Calculations on Zr2AuAl (Pmmm) with r2SCAN meta-GGA yield a magnitude of the Al quadrupole coupling constant of 8.07 MHz and a highest pure quadrupole resonance frequency of aluminum of 2.40 MHz. With r2SCAN meta-GGA, we obtain for IrNb2Ti (Ama2) a G of 93.9 GPa, a Young's modulus of 246 GPa, a Poisson's ratio of 0.31, a ρ_calc of 10.7 g/cm³, a bulk modulus B of 218 GPa and a universal elastic anisotropy index of 0.41. With r2SCAN meta-GGA, we obtain for Au2AgY5 (I4/mcm) an Y–Au nearest-neighbor distance of 2.97 angstrom and an Y–Ag nearest-neighbor distance of 3.19 angstrom. With HSE06 hybrid DFT, we obtain for double perovskite RhZnLa2O6 a CBM effective mass of 2.60 m0. Calculations on AuFeLa2C (P4/mmm) with r2SCAN meta-GGA yield a mean Bader charge on lanthanum atoms of 1.53 e, a mean Bader charge on iron atoms of 0.09 e, a mean Bader charge on gold atoms of -1.43 e and a mean Bader charge on carbon atoms of -1.73 e. With r2SCAN meta-GGA, we obtain for AlIn2Pt3Zr3 (Amm2) an unscreened plasma frequency of 3.01 eV, an RMS Fermi velocity of 5.29 ×10⁵ m/s, an electrical resistivity times electron MFP of 29.3 ×10⁻¹⁶ Ω m², a minimum plasma energy ħω_p of 0.83 eV, a largest principal plasma frequency of 5.07 eV and a resistivity–mean free path product along the best axis of 10.3 ×10⁻¹⁶ Ω m². With r2SCAN meta-GGA, we obtain for SnGa6In5 (C2/m) a 5s orbital population per In atom (occupied states) of 1.2, a normalized first moment of the occupied In 5s projected density of states about E_F of -4.64 eV, a 5p orbital population per In atom (occupied states) of 1.7, a normalized first moment of the occupied In 5p projected density of states about E_F of -4.18 eV, a 4s orbital population per Ga atom (occupied states) of 1.4 and a normalized first moment of the occupied Ga 4s projected density of states about E_F of -5.05 eV. With r²SCAN+rVV10, we obtain for InAuTe2 (Pbcn) an EFG V_zz (In) of -0.95 ×10²¹ V/m², an indium electric field gradient (EFG) asymmetry parameter of 0.80, a magnitude of the In quadrupole coupling constant of 17.7 MHz, a highest pure quadrupole resonance frequency of indium of 2.79 MHz, an EFG V_zz (Te) of 12.9 ×10²¹ V/m² and a tellurium electric field gradient (EFG) asymmetry parameter of 0.59. Calculations on PuCl2F2 (Cmmm) with r²SCAN+rVV10 yield an atomic volume of 22 Å^3/atom. With r2SCAN meta-GGA, we obtain for LaMgAgSn2 (I-4m2) an imaginary part of the interband dielectric function at 3 eV of 14 and an imaginary part of the interband dielectric function at 5 eV of 7.3. Calculations on InZrHf2 (I4/mmm) with r2SCAN meta-GGA yield a stiffness matrix element C11 of 162 GPa, a stiffness matrix element C12 of 97.7 GPa, a stiffness matrix element C13 of 66.2 GPa, a stiffness matrix element C33 of 162 GPa, a stiffness matrix element C44 of 69.1 GPa and a stiffness matrix element C66 of 89.6 GPa. With HSE06 hybrid DFT, we obtain for VLiSeS (P-3m1) a calculated energy gap of 1.4 eV.